Compound	System	Method	Remark	Result
amorphous WO3 with 4.1 OH per nm² (a model of tungsten's native oxide)	MoO2Br2 adsorbed, 1.46 nm² cell	r²SCAN+rVV10	one patch of a glass that a learned potential made	change in the cell's dipole moment on adsorption (positive if its positive end points outward) 0.17 e Å; zero-point correction to the adsorption energy 0.02 eV; harmonic entropy of adsorption (250 °C, 1 bar) -179 J/(mol K)
bare W(110) surface	H2 adsorbed on a full inhibitor layer of butanal (bound by butanal → C4H7O* + ½ H2; 4.0 per nm²), 1.48 nm² cell	r²SCAN+rVV10	-	change in the cell's dipole moment on adsorption (positive if its positive end points outward) 0.01 e Å; change in work function on adsorption -0.01 eV; zero-point correction to the adsorption energy 0.06 eV; harmonic entropy of adsorption (250 °C, 1 bar) -77 J/(mol K)
amorphous TiO2 with 4.1 OH per nm²	H2 adsorbed on a full inhibitor layer of bis(dimethylamino)dimethylsilane (bound by SiMe2(NMe2)2 + H* → SiC4H12N* + C2H7N; 2.0 per nm²), 1.46 nm² cell	r²SCAN+rVV10	one patch of a glass that a learned potential made	change in the cell's dipole moment on adsorption (positive if its positive end points outward) 0.01 e Å; zero-point correction to the adsorption energy 0.08 eV; harmonic entropy of adsorption (250 °C, 1 bar) -89 J/(mol K)
Si(100)-(2×1):OH,H (one pair per dimer, OH confined to one side of the dimer row)	(dimethylamino)trimethylsilane adsorbed, 1.18 nm² cell	r²SCAN+rVV10	-	change in the cell's dipole moment on adsorption (positive if its positive end points outward) 0.33 e Å; zero-point correction to the adsorption energy 0.03 eV; harmonic entropy of adsorption (250 °C, 1 bar) -188 J/(mol K)
AlN(0001) with a mixed 3:1 NH2:NH3 termination, one group on every top Al atom	(cyclopentadienyl)tris(dimethylamido)hafnium adsorbed, 1.00 nm² cell	r²SCAN+rVV10	the polar slab has an unscreened field	change in the cell's dipole moment on adsorption (positive if its positive end points outward) 0.04 e Å; zero-point correction to the adsorption energy 0.03 eV; harmonic entropy of adsorption (250 °C, 1 bar) -216 J/(mol K)
clean TiN(100) surface	(3-aminopropyl)triethoxysilane adsorbed, 1.16 nm² cell	r²SCAN+rVV10	crowded by its periodic images	change in the cell's dipole moment on adsorption (positive if its positive end points outward) 0.55 e Å; change in work function on adsorption -0.90 eV; zero-point correction to the adsorption energy 0.06 eV; harmonic entropy of adsorption (250 °C, 1 bar) -284 J/(mol K)
amorphous SiO2 film surface with an areal OH density of 4.1/nm²	iodoethane adsorbed, 1.45 nm² cell	r²SCAN+rVV10	one patch of a glass that a learned potential made; the slab has a lower form	change in the cell's dipole moment on adsorption (positive if its positive end points outward) -0.29 e Å; zero-point correction to the adsorption energy 0.02 eV; harmonic entropy of adsorption (250 °C, 1 bar) -157 J/(mol K)
amorphous HfO2 with 6.7 OH per nm²	dimethylbis(methylcyclopentadienyl)hafnium adsorbed, 1.19 nm² cell	r²SCAN+rVV10	crowded by its periodic images; one patch of a glass that a learned potential made	change in the cell's dipole moment on adsorption (positive if its positive end points outward) -0.01 e Å; zero-point correction to the adsorption energy 0.04 eV; harmonic entropy of adsorption (250 °C, 1 bar) -195 J/(mol K)
bare Ru(0001)	bis(cyclopentadienyl)cobalt adsorbed, 1.01 nm² cell	r²SCAN+rVV10	-	change in the cell's dipole moment on adsorption (positive if its positive end points outward) 0.74 e Å; change in work function on adsorption -1.34 eV; zero-point correction to the adsorption energy -0.07 eV; harmonic entropy of adsorption (250 °C, 1 bar) -170 J/(mol K)
bare Mo(110) surface	TiCl4 adsorbed, 1.12 nm² cell	r²SCAN+rVV10	the adsorbed molecule has a nearly broken bond	change in the cell's dipole moment on adsorption (positive if its positive end points outward) 0.15 e Å; change in work function on adsorption -0.29 eV; zero-point correction to the adsorption energy -0.01 eV; harmonic entropy of adsorption (250 °C, 1 bar) -165 J/(mol K)
amorphous Ta2O5 film surface with an areal OH density of 4.7/nm²	H2O adsorbed on a full inhibitor layer of acetic acid (bound by AcOH + OH* → C2H3O2* + H2O; 3.9 per nm²), 1.27 nm² cell	r²SCAN+rVV10	includes a rearrangement of the surface; one patch of a glass that a learned potential made; the reference surface relaxed to a lower form; the slab has a lower form	change in the cell's dipole moment on adsorption (positive if its positive end points outward) -0.17 e Å; zero-point correction to the adsorption energy 0.11 eV; harmonic entropy of adsorption (250 °C, 1 bar) -168 J/(mol K)
amorphous Si3N4 with 4.3 NH2 and 4.3 NH per 100 Å² of surface	bis(ethylcyclopentadienyl)ruthenium adsorbed, 1.16 nm² cell	r²SCAN+rVV10	crowded by its periodic images; one patch of a glass that a learned potential made; the slab has a lower form	change in the cell's dipole moment on adsorption (positive if its positive end points outward) 0.03 e Å; zero-point correction to the adsorption energy 0.02 eV; harmonic entropy of adsorption (250 °C, 1 bar) -185 J/(mol K)
bare Rh(111) surface	MoCl5 adsorbed, 0.99 nm² cell	r²SCAN+rVV10	r2SCAN+rVV10's magnetism here may be an artefact	change in the cell's dipole moment on adsorption (positive if its positive end points outward) -0.31 e Å; change in work function on adsorption 0.54 eV; zero-point correction to the adsorption energy 0.02 eV; harmonic entropy of adsorption (250 °C, 1 bar) -198 J/(mol K)
bare Cu(111) surface	methoxo(methyl)bis(methylcyclopentadienyl)hafnium adsorbed, 1.48 nm² cell	r²SCAN+rVV10	-	change in the cell's dipole moment on adsorption (positive if its positive end points outward) 0.84 e Å; change in work function on adsorption -1.03 eV; zero-point correction to the adsorption energy -0.04 eV; harmonic entropy of adsorption (250 °C, 1 bar) -196 J/(mol K)
native copper oxide modeled as Cu2O(100) with 5.6 bridging OH nm⁻²	(cyclopentadienyl)trimethoxohafnium adsorbed, 1.43 nm² cell	r²SCAN+rVV10	-	change in the cell's dipole moment on adsorption (positive if its positive end points outward) 0.06 e Å; zero-point correction to the adsorption energy 0.08 eV; harmonic entropy of adsorption (250 °C, 1 bar) -263 J/(mol K)
wurtzite CoO(0001) with 5.7 bridging OH per nm² (a model of native cobalt oxide)	H2O adsorbed on a full inhibitor layer of acetylacetone (enol) (bound by Hacac + OH* → C5H7O2* + H2O; 2.8 per nm²), 1.40 nm² cell	r²SCAN+rVV10	includes a rearrangement of the surface	change in the cell's dipole moment on adsorption (positive if its positive end points outward) -0.15 e Å; zero-point correction to the adsorption energy 0.11 eV; harmonic entropy of adsorption (250 °C, 1 bar) -166 J/(mol K)